Computed values

formula & space group & system & method & result \\
\hline
MgBa₂As₂ & Cmc2₁ & - & r²SCAN & electron band mass 0.43 mₑ \\
OsCs₂O₂F₄ & C2/m & - & r²SCAN & cell parameter a 10.68 angstrom; b-axis lattice constant 6.365 angstrom; unit-cell parameter c 4.986 angstrom; density 5.530 g/cm3; average nearest-neighbor distance 2.158 angstrom; β (conventional cell) 90.44 degrees \\
ZnBa₂Te₂F₂ & P4̄m2 & [001]–[100] shear strain: +1.12% & GLLB-SC & computed band gap 2.71 eV \\
NiAlP & P4/nmm & - & r²SCAN & average volume per atom 13.1 Å³/atom \\
TiZr₂Te₆ & C2/m & - & rVV10 & average volume per atom 30.3 Å³/atom \\
VTaW₂C₂ & Cm & - & r2SCAN+SOC & heat of formation -0.25 eV per atom \\
InNiRhMg & F4̄3m & - & r2SCAN+rVV10 & average volume per atom 14.9 Å³/atom \\
IrRhZnGa & F-43m & - & r2SCAN+SOC & average DOS within approximately ±0.2 eV of the Fermi level 0.244 states/eV per atom; Fermi velocity averaged over the Fermi surface 8.904 10⁵ m/s \\